Simulation summary

tetragonal CuRuAl2 (space group P4/mmm), 4 + 4 superlattice; MN15-L; density of states within about 0.4 eV of the Fermi level: 0.393 states/eV per atom
tetragonal PtZn3 (space group I4/mmm); optB88-vdW; density of states within about 0.4 eV of the Fermi level: 0.237 states/eV per atom
orthorhombic Co2PtPdCuSi (space group Pmm2), 3 + 3 superlattice; BEEF-vdW; density of states within about 0.4 eV of the Fermi level: 0.979 states/eV per atom; spin polarisation near the Fermi level: -60.42 %; largest spin moment on one atom: 1.909 μB
tetragonal MnCu4ZnInGa (space group P4/mmm), 1 + 1 superlattice; AM05; density of states within about 0.4 eV of the Fermi level: 0.366 states/eV per atom; spin polarisation near the Fermi level: -18.79 %; largest spin moment on one atom: 3.265 μB